DFT results

Cu8Zn16InAl7S32 [I-42m] was studied in B3LYP, where its computed band gap equals 2.96 eV.
Within r²SCAN, Ti42ON28 [R-3] (no spin) is found to have a computed band gap of 0.00 eV.
Within r2SCAN+rVV10, InAlN2 [I-42d] is found to have a computed band gap of 1.80 eV. Measurements on Al0.5In0.5N (alloy, wurtzite, P63mc) find an optical gap of 2.56 eV (film, sputtered on sapphire, degenerate n-type 10^20-10^21 cm-3, Burstein-Moss shifted).
Ag2HgGeTeSe3 [P1] was studied in r²SCAN, where its computed band gap equals 0.42 eV.
Within HSE06, Ag24AuP7Te32 [P1] is found to have a computed band gap of 0.26 eV.
Within r²SCAN, copper diselenide [Pnnm] is found to have a computed band gap of 0.00 eV. In experiments on CuSe2 (phase not stated), the band gap is 0 eV (a metal, no gap).
Within HSE06+D3, CuGeAsS [R3m] is found to have a computed band gap of 0.54 eV.
Within HSE06, Cd4TeSe3 [Pmm2] is found to have a computed band gap of 1.24 eV.
CuAl3P2Se2 [P-4m2] was studied in HSE06, where its computed band gap equals 1.92 eV.
Rh2O3(II)-type gallium oxide was studied in HSE06, where its computed band gap equals 4.33 eV. Experimentally, Ga2O3 (C2/m) has a band gap of 4.8 eV.
Within an optimally tuned hybrid with spin-orbit coupling, hafnium triselenide [P21/m] is found to have a computed band gap of 0.99 eV. Experiment gives HfSe3 (P21/m) an optical gap of 1.02 eV (ZrSe3 type, diffuse reflectance spectroscopy).
Within HSE06, Zn3NiSn4P16O48 [P1] is found to have a computed band gap of 4.23 eV.
Within HSE06+D3, K3BP2 [C2/c] is found to have a computed band gap of 2.45 eV.
CsDyW2O8 [P2/c] was studied in HSE06 (remark: 4f levels left out), where its computed band gap equals 5.32 eV.
Within HSE06, olivine-type LiScSiO4 is found to have a computed band gap of 6.69 eV.
Within HSE06, V3Si2O8 [P21/c] is found to have a computed band gap of 0.70 eV.